Simulation summary

Crystal & Case & Functional & Remark & Electron effective mass [m₀] \\
\hline
Ruddlesden-Popper Sr2MnO4 & (001) plane strained biaxially by +0.8% & PBE & doubtful & 0.38 \\